| Formula | Space group | Case | Functional | Result |
|---|---|---|---|---|
| In18Mo2SeO36 | P-3 | - | HSE | net magnetization 0.00 μB/atom |
| BLa2Pt4 | C2/m | (101) slab | r²SCAN | E_surf 0.96 J m⁻² |
| HfMgN2 | I41/amd | - | HSE06 with spin-orbit coupling where it matters, at 300 K | HSE06 electron DOS mass 0.36 m_e |
| Li3GdI3Br3 | R3 | - | HSE | calculated energy gap 3.90 eV |
| Ag16BiCu8P7S32 | I-4 | - | r2SCANh | calculated energy gap 1.11 eV |
| Nb2Si2Ta | P4/mbm | - | r²SCAN | V/N 15.8 A^3/atom |
| Ga15NiO48Si16 | P31m | - | HSE | calculated energy gap 1.99 eV |
| Be5Se2Te3 | C2 | - | r²SCAN | V/N 20.4 A^3/atom |